Computed values

An O atom (bonded to 1 Ga and 2 Zn; 2.43 Å from the defect) at an O vacancy (charge +2; the missing O was bonded to 2 Ga and 1 Zn; nearest metals Ga at 1.8 Å, Ga at 2.0 Å, Zn at 2.3 Å, Zn at 3.0 Å and Zn at 3.7 Å) in a-InGaZnO₄ (low density, 5.24 g/cc) was studied in HSE06 on r2SCAN geometries (remark: such values missed their lab check; a learned potential made the glass; includes a lasting rearrangement of the glass), where its oxygen-17 quadrupolar coupling C_Q equals -5.28 MHz.